* In-Ga-Zn oxide (amorphous, 3:2:1 metal atomic ratio), O atom (bonded to 3 Ga; 3.88 Å from the defect) at an O vacancy holding two H (charge 0; as two H on metals; the missing O was bonded to 1 In, 1 Ga and 1 Zn; nearest metals Ga at 1.8 Å, Zn at 1.9 Å, In at 2.2 Å, Ga at 3.2 Å and Ga at 3.5 Å): r2SCAN (remark: such values missed their lab check; a learned potential made the glass) quadrupole coupling C_Q of ¹⁷O 6.17 MHz, field-gradient asymmetry η 0.16
* amorphous In-Ga-Zn oxide (In:Ga:Zn = 2:3:1), O atom (bonded to 2 In and 1 Ga; 3.73 Å from the defect) at an O vacancy (charge 0; the missing O was bonded to 3 In; nearest metals In at 1.8 Å, In at 2.0 Å, In at 2.5 Å, Zn at 3.4 Å and Ga at 3.5 Å): LAK on r²SCAN geometries (remark: such values missed their lab check; a learned potential made the glass; the sign means little, as η is near 1) quadrupole coupling C_Q of ¹⁷O -3.81 MHz
* amorphous In-Ga-Zn oxide (In:Ga:Zn = 2:1:1), O atom (bonded to 2 In and 1 Ga; 2.78 Å from the defect) at an O vacancy with one H 2.3 Å away (charge -1; as H on metal; the missing O was bonded to 1 In, 1 Ga and 1 Zn; the metals nearest to the vacant site are Ga at 1.6 Å, In at 1.8 Å, Zn at 2.6 Å, Zn at 2.9 Å and Ga at 3.4 Å): r2SCAN (remark: such values missed their lab check; a learned potential made the glass; metals trap two of the electrons, and in HSE06 such forms are almost never as stable as charge +1) quadrupole coupling C_Q of ¹⁷O 4.27 MHz, field-gradient asymmetry η 0.24
* indium zinc oxide (amorphous, 5 In per 1 Zn), O atom (bonded to 4 In at 2.07 to 2.41 Å), quenched, defect-free, sample ID 5: r2SCAN (remark: such values missed their lab check; a learned potential made the glass; the sign means little, as η is near 1) quadrupole coupling C_Q of ¹⁷O 2.70 MHz, field-gradient asymmetry η 0.94
* indium zinc oxide (amorphous, 1 In per 3 Zn), O atom (bonded to 1 In and 3 Zn; 3.64 Å from the defect) at interstitial H (charge -1; as a hydroxyl; nearest metals In at 2.6 Å, Zn at 2.7 Å, In at 2.7 Å, Zn at 2.9 Å and Zn at 2.9 Å): HSE06 on r²SCAN geometries (remark: such values missed their lab check; a learned potential made the glass; it may ionize in a larger cell; metals trap two of the electrons, and in HSE06 such forms are almost never as stable as charge +1; includes a lasting rearrangement of the glass) quadrupole coupling C_Q of ¹⁷O -2.46 MHz
* indium zinc oxide (amorphous, 1 In per 1 Zn), O atom (bonded to 2 In and 1 Zn; 3.62 Å from the defect) at an O vacancy holding one H (charge -1; as H on metal; the missing O was bonded to 3 In; nearest metals In at 2.1 Å, In at 2.2 Å, In at 2.3 Å, Zn at 3.1 Å and Zn at 3.2 Å): LAK on r²SCAN geometries (remark: such values missed their lab check; a learned potential made the glass; it may ionize in a larger cell; metals trap two of the electrons, and in HSE06 such forms are almost never as stable as charge +1) quadrupole coupling C_Q of ¹⁷O 3.35 MHz
* amorphous Ga-Zn oxide (Ga:Zn = 5:1), O atom (bonded to 4 Ga; to 3 Ga without the defect; 2.91 Å from the defect) at an O vacancy (charge 0; the missing O was bonded to 3 Ga; nearest metals Ga at 1.5 Å, Ga at 1.6 Å, Ga at 2.3 Å, Ga at 3.4 Å and Ga at 3.4 Å): LAK on r²SCAN geometries (remark: such values missed their lab check; a learned potential made the glass) quadrupole coupling C_Q of ¹⁷O 3.03 MHz
* amorphous form of In2O3, O atom (bonded to 3 In; to 4 In without the defect; 3.06 Å from the defect) at an O vacancy holding two H (charge 0; as two H on metals; the missing O was bonded to 4 In; nearest metals In at 2.1 Å, In at 2.2 Å, In at 2.4 Å, In at 2.9 Å and In at 3.9 Å): HSE06 on r²SCAN geometries (remark: such values missed their lab check; a learned potential made the glass) quadrupole coupling C_Q of ¹⁷O 5.36 MHz
* In-Ga-Zn oxide (amorphous, 4:2:3 metal atomic ratio), O atom (bonded to 1 In, 1 Ga and 1 Zn; 2.89 Å from the defect) at an O vacancy with one H 2.2 Å away (charge -1; as H on metal; the missing O was bonded to 1 In, 1 Ga and 2 Zn; the metals nearest to the vacant site are Zn at 1.4 Å, Ga at 1.5 Å, Zn at 2.0 Å, In at 2.4 Å and Zn at 3.4 Å): r2SCAN (remark: such values missed their lab check; a learned potential made the glass; it may ionize in a larger cell; metals trap two of the electrons, and in HSE06 such forms are almost never as stable as charge +1) quadrupole coupling C_Q of ¹⁷O 5.71 MHz, field-gradient asymmetry η 0.55
* indium gallium oxide (amorphous, 1 In per 2 Ga), O atom (bonded to 3 In and 1 Ga; 3.61 Å from the defect) at interstitial H (charge +1; as a hydroxyl; nearest metals Ga at 2.3 Å, Ga at 2.4 Å, In at 2.5 Å, Ga at 3.0 Å and In at 3.0 Å): LAK on r²SCAN geometries (remark: such values missed their lab check; a learned potential made the glass) quadrupole coupling C_Q of ¹⁷O -1.34 MHz
* amorphous Ga-Zn oxide (Ga:Zn = 1:1), O atom (bonded to 1 Ga and 2 Zn; to 2 Ga and 2 Zn without the defect; 2.98 Å from the defect) at an O vacancy holding two H (charge +2; as one H on metal and a hydroxyl; the missing O was bonded to 2 Ga and 1 Zn; nearest metals Ga at 1.9 Å, Ga at 1.9 Å, Ga at 3.5 Å, Zn at 3.8 Å and Ga at 3.8 Å): LAK on r²SCAN geometries (remark: such values missed their lab check; a learned potential made the glass; includes a lasting rearrangement of the glass) quadrupole coupling C_Q of ¹⁷O -4.23 MHz
* In-Ga-Zn oxide (amorphous, 5:1:3 metal atomic ratio), O atom (bonded to 3 Zn; to 1 In and 3 Zn without the defect; 2.00 Å from the defect) at interstitial H (charge -1; as a hydroxyl; nearest metals Zn at 2.4 Å, Zn at 2.5 Å, In at 2.7 Å, In at 3.0 Å and Zn at 3.1 Å): LAK on r²SCAN geometries (remark: such values missed their lab check; a learned potential made the glass; it may ionize in a larger cell; metals trap two of the electrons, and in HSE06 such forms are almost never as stable as charge +1) quadrupole coupling C_Q of ¹⁷O 3.63 MHz
* amorphous In-Ga-Zn oxide (In:Ga:Zn = 1:4:1), O atom (bonded to 3 Ga at 1.85 to 1.86 Å), defect-free, quenched sample 6: HSE06 on r²SCAN geometries (remark: such values missed their lab check; a learned potential made the glass) quadrupole coupling C_Q of ¹⁷O 5.30 MHz
* amorphous form of InGaZnO4, O atom (bonded to 1 In, 1 Ga and 1 Zn; 2.73 Å from the defect) at an O vacancy holding one H (charge -1; as H on metal; the missing O was bonded to 1 In, 2 Ga and 1 Zn; nearest metals Ga at 1.5 Å, Zn at 1.7 Å, In at 2.4 Å, Ga at 2.5 Å and Ga at 2.9 Å): r2SCAN (remark: such values missed their lab check; a learned potential made the glass; it may ionize in a larger cell; metals trap two of the electrons, and in HSE06 such forms are almost never as stable as charge +1) quadrupole coupling C_Q of ¹⁷O 5.27 MHz, field-gradient asymmetry η 0.44
* gallium zinc oxide (amorphous, 2 Ga per 1 Zn), O atom (bonded to 2 Ga and 1 Zn; 2.87 Å from the defect) at interstitial H (charge -1; as a hydroxyl; nearest metals Zn at 2.3 Å, Ga at 2.4 Å, Ga at 2.5 Å, Ga at 2.7 Å and Ga at 2.8 Å): r2SCAN (remark: such values missed their lab check; a learned potential made the glass; metals trap two of the electrons; includes a lasting rearrangement of the glass) quadrupole coupling C_Q of ¹⁷O 5.10 MHz, field-gradient asymmetry η 0.33
* gallium zinc oxide (amorphous, 1 Ga per 2 Zn), O atom (bonded to 1 Ga and 2 Zn; 3.01 Å from the defect) at an O vacancy (charge 0; the missing O was bonded to 1 Ga and 2 Zn; nearest metals Ga at 1.5 Å, Zn at 1.5 Å, Zn at 2.1 Å, Ga at 3.2 Å and Zn at 3.4 Å): r2SCAN (remark: such values missed their lab check; a learned potential made the glass) quadrupole coupling C_Q of ¹⁷O 3.79 MHz, field-gradient asymmetry η 0.60